K2N2Cl(010) (C2/m), 12.6 Å thin film by LDA → work function 2.07 eV
IrNi5(10-10) (P-62m), 3.8 Å thin film by LDA → work function 4.64 eV